Calculations on the gas-phase ligand exchange Hf(N(CH3)2)4 + AlI3 → Hf(N(CH3)2)3I + Al(N(CH3)2)I2 with PW6B95-D3(BJ)//ωB97X-D3(BJ) (remark: not checked against measurements) yield a reaction enthalpy at 298 K of -71.0 kJ/mol.
With RPBE-D3(0) on r2SCAN+rVV10 geometries, we obtain for an isolated N2 molecule on unsupported graphene perforated by a one-ring, six-atom pore (at the transition state for passing through) (remark: a lower path may be missing; the gas bonds to the opening on its way, and may stay there; the molecule can also react with the sheet) a size of the largest atomic moment that opposes the main one (in its PAW sphere) of 0.54 μB and a size of the largest atomic moment (in its PAW sphere) of 0.54 μB.
Calculations on the gas-phase oxidative addition RhH(CO)3 + GeH4 → RhH2(GeH3)(CO)3 with collision-limit rate theory on PBE0-D3(BJ)//ωB97X-D3(BJ) (remark: the same calculation in ωB97M-V missed its lab check on rates; no saddle was found, and the real rate may be far lower; may be far slower at low pressure) yield a log10 of an upper bound on the rate constant in cm³ molecule⁻¹ s⁻¹ (100 °C, high-pressure limit) of -9.5, a log10 of an upper bound on the rate constant in cm³ molecule⁻¹ s⁻¹ (200 °C, high-pressure limit) of -9.5, a log10 of an upper bound on the rate constant in cm³ molecule⁻¹ s⁻¹ (300 °C, high-pressure limit) of -9.5 and a log10 of an upper bound on the rate constant in cm³ molecule⁻¹ s⁻¹ (400 °C, high-pressure limit) of -9.5.
With optB88-vdW//rev-vdW-DF2, we obtain for atomic H adsorbed on Ru(10-15) precovered with 1.8 dmpd per nm² (1.69 nm² cell, dmpd: 2,4-dimethylpentadienyl) (remark: the same calculation in rev-vdW-DF2 missed its lab check on clean surfaces) a formation energy (against H2(g)) of -0.67 eV.
With r2SCAN on HSE06 geometries, we obtain for Ga on Hf's site next to N on O's site in HfZrO4 in Pc (polar orthorhombic phase, Hf and Zr in alternate (001) planes, charge +3, spin 1/2, on the O site with 1 Hf and 2 Zr at a mean 2.11 Å, about C1 symmetry, nucleus: O with 1 N at 1.35 Å, 1 Hf at 2.16 Å and 1 Zr at 2.36 Å, 1.35 Å from the atom with the most spin) (remark: in a test radical the isotropic part was over 25% off the all-electron value) an isotropic ¹⁷O hyperfine coupling a of -16.9 MHz and an axial ¹⁷O hyperfine coupling b (A∥ = a + 2b) of -21.8 MHz.
With r2SCAN+rVV10//rev-vdW-DF2, we obtain for the reaction MoCp(CO)2(NO)* → MoCp(CO)(NO)* + CO* on Mo(110) precovered with 9.1 CO per nm² (1.75 nm² cell) (remark: the same calculation in rev-vdW-DF2 missed its lab check on clean surfaces' barriers; the barrier may be too high, as the path starts above the reactants' lowest state; any barrier to entering the layer is left out) an energy of the transition state relative to the gas-phase reactant of -4.18 eV.
Calculations on the reaction Y* + 3 HCl(g) + 2 CH3CN(g) → Y vacancy holding 3 H + YCl3(CH3CN)2(g) at a top Y atom (originally bonded to 5 O) on clean Y2O3(111) slab with the bixbyite structure (1.94 nm² cell) with r2SCAN+rVV10 (remark: not checked against measurements) yield an overall reaction energy per atom removed of -2.48 eV.
Calculations on an In–S defect pair (In_Hf–S_O) in monoclinic hafnium(IV) oxide (charge 0, spin 1/2, on the O site with 3 Hf at a mean 2.08 Å, about C1 symmetry, nucleus: In with 5 O at 2.07 to 2.38 Å and 1 S at 2.36 Å, part of the defect, 2.36 Å from the atom with the most spin) with HSE06 hybrid DFT (remark: this charge is never the stable one) yield a quadrupole coupling eQVzz/h of ¹¹⁵In of -260 MHz, a field-gradient asymmetry η of 0.14, a net spin on the atom (in its Voronoi cell) of 0.009 electrons, a net s spin on the atom (in its PAW sphere) of 0.002 electrons, a net p spin on the atom (in its PAW sphere) of 0.004 electrons and a net d spin on the atom (in its PAW sphere) of 0.004 electrons.
With r2SCAN meta-GGA, we obtain for dissolved Be in RuAl in Pm-3m (rich limits set by the pure elements or spontaneous vacancies, ignoring other compounds) (remark: this method missed its lab check; this route is in doubt) an equilibrium activation energy of diffusion by Ru vacancies, from its most stable site (Ru-rich) of 4.55 eV, an equilibrium activation energy of diffusion by Al vacancies, from its most stable site (Ru-rich) of 5.49 eV, an equilibrium activation energy of diffusion by Ru vacancies, from its most stable site (Al-rich) of 2.45 eV and an equilibrium activation energy of diffusion by Al vacancies, from its most stable site (Al-rich) of 9.09 eV.
Calculations on the exit-channel complex of the gas-phase IrH2F4 + AlH3 → IrH3F3 + AlH2F ligand exchange (doublet) with PW6B95-D3(BJ)//ωB97X-D3(BJ) (remark: not checked against measurements; a species has a lower, rearranged form; strong spin-orbit coupling is left out) yield an enthalpy at 298 K relative to the separated reactants of -514.2 kJ/mol.
Calculations on aqueous [CrO2(C4H5O6)(OH)] (tetrahedral, singlet, ligand bound by 1 alcohol O, protonated at alcohol O and carboxyl O ×2; ligand, in any protonation state: L-tartrate) with ωB97M-V/SMD//B3LYP-D4 with no outer waters yield a Wiberg bond order from Cr to the ligand's alcohol O of 0.81, a Wiberg bond order from Cr to oxo of 1.80 and a Wiberg bond order from Cr to hydroxide of 0.86.
Calculations on the reactant complex of the gas-phase ligand exchange RuH2Cl2 + AlH3 → RuH3Cl + AlH2Cl (triplet) with r2SCAN-D4//ωB97X-D3(BJ) (remark: not checked against measurements) yield an enthalpy at 298 K relative to the separated reactants of -101.0 kJ/mol.